With optB86b-vdW, we obtain for ZnFeSb (space group P4/nmm, #129) a calculated E_g of 0.00 eV.

With DFT (PBEsol), we obtain for BaPd2P4 (space group I4/mmm, #139) (remark: without LO-TO splitting) a highest phonon wavenumber at q = 0 (without LO–TO splitting) of 495 cm-1.

Calculations on Ru2Ga3 (space group I4/mmm, #139) with DFT (PBEsol) yield a Voigt–Reuss–Hill shear modulus of 72.94 GPa, an isotropic Young's modulus in the Voigt–Reuss–Hill (VRH) scheme of 194.2 GPa, an elastic constant C11 of 312.4 GPa, an elastic constant C12 of 146.4 GPa, an elastic constant C13 of 131.6 GPa and an elastic constant C33 of 285.3 GPa.

With DFT (r2SCAN), we obtain for Ga2Te5 (digallium pentatelluride) (space group I4/m, #87) (uniaxial strain ε = -1.2% along [001]) (remark: without LO-TO splitting) a highest phonon wavenumber at q = 0 (without LO–TO splitting) of 235 cm-1.

Calculations on A15 Zr3Au (space group Pm-3n, #223) with PET-OMat-S (machine-learned potential) yield a ΔE_f of -0.36 eV per atom.

With DFT (r2SCAN), we obtain for Li2LaGaO4 (space group I-42m, #121) a harmonic average of the effective mass of holes over crystal directions of 1.798 mₑ.

Calculations on VB2F8 (space group C2/m, #12) with DFT (r2SCAN) yield a largest on-site spin moment of 2.453 Bohr magnetons.

With DFT-LDA, we obtain for A15 Mo3Al (space group Pm-3n, #223) a ΔE_f of -0.26 eV per atom.

With DFT-LDA, we obtain for SrSnF6 (space group P312, #149) (remark: doubtful: it includes the strain energy of another functional's geometry) a ΔE_f of -3.27 eV per atom.

With DSH, we obtain for NaGaSe2 (space group I-42d, #122) a calculated E_g of 3.60 eV.

Calculations on Al2Ga2N3As (space group P3m1, #156) with DFT (r2SCAN) yield a volume of 13.4 Å³ per atom.

Calculations on NaBaLaCl6 (space group P3, #143) with r2SCAN+D3(BJ) (remark: doubtful: it includes the strain energy of another functional's geometry) yield a ΔE_f of -2.75 eV per atom.

With HLE16, we obtain for CaP4 (space group P21/c) a calculated minimum vertical band gap of 1.525 eV.

Calculations on SnGe (space group P63mc, #186) with DFT (r2SCAN) yield a density of states N(E) averaged over approximately E_F ± 0.2 eV of 0.019 states/eV per atom.

Calculations on Sc2RuNi (space group Fm-3m, #225) with DFT (r2SCAN) yield an EPC constant λ of 0.074 and an electronic mean free path ℓ at room temperature of 31.18 nm.

Calculations on CdZn2Se2S (space group Cc, #9) with DFT (r2SCAN) yield a harmonic average of the effective mass of holes over crystal directions of 0.303 mₑ, a frequency of the highest optical mode at Γ in the computed cell of 304.9 cm-1 and a mixing energy relative to CdZn2Se3 and CdZn2S3 in the Cc structure of 1.077 meV per atom.

Calculations on SrMgAsO4F (space group C2/c, #15) (using the CaMgAsO4F cell parameters) with DFT (r2SCAN) yield a min. optical phonon freq. at Γ (imag. as negative) of 47.37 cm-1, an average ε_∞ of 2.834 and a n_avg (long-wavelength limit, mean over directions) of 1.683.

With DFT-LDA, we obtain for Mg3CdO4 (space group P-43m, #215) a volume of 12.4 Å³ per atom.

With hybrid DFT (HSE06), we obtain for SrGaAlS4 (space group P4/nbm, #125) a ΔE_f of -1.47 eV per atom.

With r2SCAN+rVV10, we obtain for ZrHf2SSe5 (space group P3m1) (-0.5% uniaxial strain along [11-20]) an energy relative to the unstrained structure of 0.236 meV per atom and a tension-positive uniaxial stress of -0.609 GPa.

Calculations on CsClF6 (space group R-3, #148) with DFT (r2SCAN) yield a min. optical phonon freq. at Γ (imag. as negative) of 65.94 cm-1.

With hybrid DFT (HSE06), we obtain for 2H-silicon carbide (space group P63mc, #186) (biaxial ε_∥ = +2.4%, (11-20) plane) a calculated minimum vertical band gap of 5.114 eV. Experimentally, unstrained SiC (cubic, F-43m) has a smallest direct gap of 6.0 eV (300 K).

With PBEsol+U+D3(BJ)-ATM, we obtain for VNO5 (space group P4/nmm, #129) an electron effective mass m* of 1.82 mₑ.

Calculations on CdHg5Se2Te4 (space group Cm, #8) (at 3 gigapascals) with DFT (PBEsol) (remark: without LO-TO splitting) yield a highest phonon wavenumber at q = 0 (without LO–TO splitting) of 185 cm-1.